- gas-phase ligand exchange Ru(EtCp)(dmpd) + AlH3 → RuH(EtCp) + AlH2(dmpd), dmpd: 2,4-dimethylpentadienyl: transition-state theory with Eckart tunneling on ωB97M-V//ωB97X-D3(BJ) (remark: not checked against measurements; in ωB97M-V at 300 °C it's limited by the products' separation, so only an upper bound; one step's saddle wasn't found in DFT) log10 of the rate constant in cm³ molecule⁻¹ s⁻¹ (100 °C, high-pressure limit) -37.1, log10 of the rate constant in cm³ molecule⁻¹ s⁻¹ (200 °C, high-pressure limit) -30.4, log10 of the rate constant in cm³ molecule⁻¹ s⁻¹ (300 °C, high-pressure limit) -26.1, log10 of the rate constant in cm³ molecule⁻¹ s⁻¹ (400 °C, high-pressure limit) -23.0
- freestanding (111)-oriented ZrO₂ thin film 5 cation layers thick, cut from the ferroelectric orthorhombic Pca2_1 phase, polar axis along c, 1×2 cell, F⁻ adsorption on the positive face and F-for-O substitution on the negative face, 1 of each per 92 Å² cell: r2SCAN+rVV10 (remark: not checked against measurements) polar displacement in the film's middle as a share of the bulk's (along the bulk's direction) 88 %, polar displacement of the cations relative to the anions in the film's middle (in-plane magnitude) 0.225 Å, polar displacement of the cations relative to the anions in the film's middle (toward the positive face) 0.124 Å
- non-polar orthorhombic (Pbcn) HfO2 with Ti on 6.25% of the cation sites, clamped to the polar phase's (001) plane at -3% biaxial strain, in its own lowest orientation, one quasi-random Hf30Ti2O64 cell: HSE06 on r2SCAN+rVV10 geometries (remark: not checked against measurements) computed band gap (counting any defect levels) 5.35 eV
- initially bare Al(111), after adsorbing 7.3 H per nm², removal of one surface atom as AlH(g), 0.83 nm² cell: rev-vdW-DF2//r2SCAN+rVV10 (remark: not checked against measurements; a rebuilt layer, which a real surface needn't reach; an upper bound) removal energy (at the easiest site found, with any ligands taken from the surface) 3.26 eV
- bare a-Al₂O₃ surface, Cl atom (bonded to Al of the surface) of reacted AlMe2Cl (split into C2H6Al (on Al and O) and Cl (on Al)), adsorbed at a surface density of 0.90 × 10¹⁴ per cm²: r2SCAN ΔSCF on r2SCAN+rVV10 geometries (remark: not checked against measurements; one small patch, and a learned potential made the glass; other products may be lower) core-level Cl 2p3/2 binding-energy shift (relative to Cl bonded to Al in gaseous AlMe2Cl) -1.02 eV, initial-state part of the Cl 2p3/2 shift (relative to Cl bonded to Al in gaseous AlMe2Cl) 0.08 eV, final-state (screening) part of the Cl 2p3/2 shift (relative to Cl bonded to Al in gaseous AlMe2Cl) -1.10 eV
- intermediate in the aqueous cleavage of the Ge-O bond of GeH(GeH3)2-OH (a cluster model of germanium) by HF, 3 further explicit waters, etchant at 1 mol/L, associative path; at this point: adduct: B3LYP-D4/C-PCM Ge-O distance (bond to the leaving group) 2.515 Å, Ge-F distance (new bond) 1.903 Å, angle between the new bond and the bond to the leaving group 172 degrees
- gaseous Ru(EtCp)2, name: bis(ethylcyclopentadienyl)ruthenium: ωB97M-V//ωB97X-D3(BJ) vertical ionization energy 7.05 eV
- Si-terminated bare CoSi₂(111) surface (outermost trilayer Si-Co-Si), C atom (bonded to 2 H, N and C; one of 2 alike) of intact adsorbed HNEt2, adsorbed at a surface density of 0.91 × 10¹⁴ per cm²: PBEsol ΔSCF on r2SCAN+rVV10 geometries (remark: not checked against measurements) core-level C 1s binding-energy shift (relative to C bonded to 2 H, N and C in gaseous HNEt2, after adding the adsorbate-free surface's work function) -0.13 eV